| Crystal | System | Theory | Remark | Result |
|---|---|---|---|---|
| amorphous oxide of Ga and Zn in the atomic ratio 1:2 | O atom (bonded to 1 Ga and 3 Zn; 3.12 Å from the defect) at an O vacancy (charge 0; the missing O was bonded to 3 Ga; nearest metals Ga at 1.4 Å, Ga at 1.7 Å, Ga at 2.4 Å, Zn at 3.4 Å and Zn at 3.7 Å) | HSE06 on r2SCAN geometries | such values missed their lab check; a learned potential made the glass; includes a lasting rearrangement of the glass | ¹⁷O quadrupolar coupling constant C_Q -2.01 MHz |
| In-Ga-Zn oxide (amorphous, 2:3:1 metal atomic ratio) | O atom (bonded to 3 In and 1 Ga; 3.38 Å from the defect) at an O vacancy (charge +2; the missing O was bonded to 1 In and 2 Ga; nearest metals Ga at 2.3 Å, Ga at 2.4 Å, In at 2.6 Å, Zn at 2.8 Å and Ga at 3.1 Å) | LAK on r2SCAN geometries | such values missed their lab check; a learned potential made the glass; includes a lasting rearrangement of the glass | ¹⁷O quadrupolar coupling constant C_Q 2.50 MHz |
| amorphous In-Ga-Zn oxide (In:Ga:Zn = 2:1:3) | O atom (bonded to 3 Zn; to 1 Ga and 3 Zn without the defect; 2.64 Å from the defect) at interstitial H (charge -1; as a hydroxyl; nearest metals Zn at 2.4 Å, Ga at 2.4 Å, In at 2.6 Å, In at 2.8 Å and Zn at 3.0 Å) | LAK on r2SCAN geometries | such values missed their lab check; a learned potential made the glass; metals trap two of the electrons, and in HSE06 such forms are almost never as stable as charge +1 | ¹⁷O quadrupolar coupling constant C_Q 5.51 MHz |
| amorphous oxide of In and Ga in the atomic ratio 3:1 | O atom (bonded to 2 In and 1 Ga; 2.73 Å from the defect) at interstitial H (charge -1; as H on metal; nearest metals Ga at 1.7 Å, In at 2.3 Å, Ga at 2.9 Å, Ga at 3.2 Å and In at 3.3 Å) | DFT (r2SCAN) | such values missed their lab check; a learned potential made the glass; usually not the lowest form at this charge | ¹⁷O quadrupolar coupling constant C_Q 5.20 MHz; EFG tensor asymmetry 0.42 |